| compound | symmetry | case | functional | remark | result |
|---|---|---|---|---|---|
| AuPd | I41/amd | - | HSE | doubtful: it includes the strain energy of another functional's geometry | formation energy -0.15 eV/atom |
| Cs2PdH3Cl | Amm2, No. 38 | - | HSE | - | lowest optical phonon at the zone centre (negative if imaginary) 44.12 cm⁻¹ |
| Ta2Hf5 | I4/mmm, No. 139 | - | HSE | - | density of states within about 0.2 eV of the Fermi level 1.043 states/eV per atom |
| LiAgAl2S4 | I-42m, No. 121 | - | LDA | doubtful | hole mass (harmonic mean over directions) 1.152 m_e |
| Sc2TiN2 | Immm, No. 71 | - | HSE | - | volume 12.8 Å³/atom |
| WCo | Pmma, No. 51 | biaxially strained by +1.5% in the (001) plane | LDA | - | density of states within about 0.2 eV of the Fermi level 0.858 states/eV per atom; mean Fermi velocity 3.740 10⁵ m/s; energy relative to the unstrained cell 11.36 meV/atom; mean in-plane stress, positive in tension 8.990 GPa |
| MgGa4P4S | R3m | - | RS-DDH | - | calculated smallest direct gap 2.092 eV |
| Y2SiSe | P4/mmm | - | PBEsol+SOC | - | density of states within about 0.2 eV of the Fermi level 0.218 states/eV per atom; mean Fermi velocity 5.381 10⁵ m/s |
| Pd10MgZn | C2/m, No. 12 | - | GGA-PBEsol | - | bulk modulus 180 GPa |
| HfTaV4 | F-43m, No. 216 | - | PET-OMat-S (machine-learned potential) | - | volume 15.7 Å³/atom |
| Ba2GeO4 | I4/mmm, No. 139 | at the lattice parameters of Ba2SnO4 | Hartree-Fock | - | calculated band gap 11.92 eV |
| Ca2Zn4B4ON | Cmmm, No. 65 | at the lattice parameters of Ca2Co4B4ON | BEEF-vdW | - | density of states within about 0.4 eV of the Fermi level 0.219 states/eV per atom |
| Cs2SeI4 | I4/mmm, No. 139 | biaxially strained by +2.4% in the (001) plane | optB88-vdW | without LO-TO splitting | highest zone-center phonon frequency 138 cm-1 |
| Pb6CdSTe6 | R3m | +1.5% biaxial strain in the (0001) plane, other dimensions held | GGA-PBEsol | - | energy relative to the unstrained cell 4.544 meV/atom; mean in-plane stress, positive in tension 1.504 GPa |
| Li2Ca4PNSe2 | I4/mmm | - | LDA | - | calculated band gap 1.07 eV |
| TiZr4 | R-3m, No. 166 | - | WC | - | calculated band gap 0.00 eV |